Crystal & System & Method & Remark & Result \\
\hline
bare Cu(111) surface & ordered monolayer of the sulfonic acid C4H10O3S (R-SO3H → RSO3* + ½ H2, R = butyl), 1-molecule cell, 4.55 molecules/nm² & r2SCAN+rVV10 on rev-vdW-DF2 geometries & not checked against measurements & per-molecule reaction energy ΔE_r (from the uncoated surface and gaseous reactant, ΔE_r < 0 favorable) -1.51 eV; φ (uncoated substrate) 4.94 eV \\
bare Mo(110) & ordered monolayer of the carboxylic acid C13H10O2 (R-COOH → RCOO* + ½ H2, R = biphenyl-4-yl), 4.09 molecules per nm², 2 per cell & r2SCAN+rVV10 on rev-vdW-DF2 geometries & not checked against measurements; a carboxylate has bent over, and binds through its carbon too & per-molecule reaction energy ΔE_r (from the uncoated surface and gaseous reactant, ΔE_r < 0 favorable) -3.08 eV \\
bare Ag(111) & ordered monolayer of the carboxylic acid C5H10O2 (R-COOH → RCOO* + ½ H2, R = butyl), 5.56 molecules per nm², 2 per cell & r2SCAN+rVV10 on rev-vdW-DF2 geometries & not checked against measurements & per-molecule reaction energy ΔE_r (from the uncoated surface and gaseous reactant, ΔE_r < 0 favorable) -0.78 eV; φ (uncoated substrate) 4.53 eV \\
H-terminated Si(111) (one H per surface Si atom) & ordered monolayer of the alkene C20H40 (Si-H* + R-CH=CH2 → Si-CH2CH2R*, R = octadecyl), 2-molecule cell, 3.91 molecules/nm² & r2SCAN+rVV10 on rev-vdW-DF2 geometries & not checked against measurements & per-molecule reaction energy ΔE_r (from the uncoated surface and gaseous reactant, ΔE_r < 0 favorable) -2.99 eV \\
clean α-Al₂O₃(0001) surface & ordered monolayer of the carboxylic acid C19H38O2 (R-COOH → RCOO* + H*, R = octadecyl, H* on a surface anion), 1-molecule cell, 2.56 molecules/nm² & optB88-vdW on rev-vdW-DF2 geometries & not checked against measurements; a surface atom has sunk, which raises the work function, and another form may be as low & per-molecule reaction energy ΔE_r (from the uncoated surface and gaseous reactant, ΔE_r < 0 favorable) -4.06 eV \\
bare Co(0001) & ordered monolayer of the carboxylic acid C13H26O2 (R-COOH → RCOO* + ½ H2, R = dodecyl), 3.81 molecules per nm², 1 per cell & r2SCAN+rVV10 on rev-vdW-DF2 geometries & not checked against measurements & per-molecule reaction energy ΔE_r (from the uncoated surface and gaseous reactant, ΔE_r < 0 favorable) -2.02 eV; φ (uncoated substrate) 5.12 eV \\
bare anatase TiO2(101) & ordered monolayer of the phosphonic acid C8H19O3P (R-PO(OH)2 → RPO3H* + H*, R = octyl, H* on a surface anion), 2.58 molecules per nm², 1 per cell & BEEF-vdW on rev-vdW-DF2 geometries & not checked against measurements & per-molecule reaction energy ΔE_r (from the uncoated surface and gaseous reactant, ΔE_r < 0 favorable) -2.17 eV \\
bare Ru(0001) surface & ordered monolayer of the amine C12H27N (R-NH2 → RNH2*, R = dodecyl), 1-molecule cell, 5.29 molecules/nm² & r2SCAN+rVV10 on rev-vdW-DF2 geometries & not checked against measurements & per-molecule reaction energy ΔE_r (from the uncoated surface and gaseous reactant, ΔE_r < 0 favorable) -1.98 eV; φ (uncoated substrate) 5.16 eV \\
bare Cu2O(111) & ordered monolayer of the carboxylic acid C13H26O2 (R-COOH → RCOO* + H*, R = dodecyl, H* on a surface anion), 3.23 molecules per nm², 1 per cell & rev-vdW-DF2 & not checked against measurements; a non-stoichiometric surface may be more stable; protons moved, so the layer isn't quite the equation's product; includes a rearrangement of the surface & per-molecule reaction energy ΔE_r (from the uncoated surface and gaseous reactant, ΔE_r < 0 favorable) -2.41 eV; reaction energy per unit area relative to the uncoated surface and gas-phase molecules (negative = favorable) -7.8 eV/nm² \\
bare monoclinic HfO2(-111) & ordered monolayer of the amine C10H6F17N (R-NH2 → RNH2*, R = 1H,1H,2H,2H-perfluorodecyl), 3.44 molecules per nm², 3 per cell & optB88-vdW on rev-vdW-DF2 geometries & not checked against measurements & per-molecule reaction energy ΔE_r (from the uncoated surface and gaseous reactant, ΔE_r < 0 favorable) -2.37 eV \\
unmodified WO₃(001) in the monoclinic phase & ordered monolayer of the carboxylic acid C12H24O2 (R-COOH → RCOO* + H*, R = undecyl, H* on a surface anion), 2-molecule cell, 3.69 molecules/nm² & BEEF-vdW on rev-vdW-DF2 geometries & not checked against measurements; protons moved, so the layer isn't quite the equation's product & per-molecule reaction energy ΔE_r (from the uncoated surface and gaseous reactant, ΔE_r < 0 favorable) -1.59 eV \\
bare Au(111) surface & ordered monolayer of the phosphonic acid C18H39O3P (R-PO(OH)2 → RPO3H* + ½ H2, R = octadecyl), 1-molecule cell, 4.58 molecules/nm² & optB88-vdW on rev-vdW-DF2 geometries & not checked against measurements; without the herringbone reconstruction & per-molecule reaction energy ΔE_r (from the uncoated surface and gaseous reactant, ΔE_r < 0 favorable) -2.65 eV \\